Formula & Case & Theory & Remark & Net W growth per cycle (100 °C) [atoms/nm²] \\
\hline
thermal ALD of W on W(110) from WO2Cl2, then O2, then H2 & doses: 10 Pa for 2 s then 100 Pa for 10 s then 100 Pa for 10 s, with 5 s purges & a mean-field microkinetic model on RPBE//rev-vdW-DF2 (worse than guessing on published processes) & this model missed its lab check; saturation is unsure, as dense layers rebuild the surface; no growth of W, with solid WO3 favoured; that may be false, as this functional puts deposition too far uphill & 0.00 \\